DFT results

Calculations on the Ba-Ca-Mg compound BaCaMg [No. 129] with r²SCAN yield a resistivity times mean free path along worst axis of 61.6 ×10⁻¹⁶ Ω m² and a spin polarisation of current of -1 %.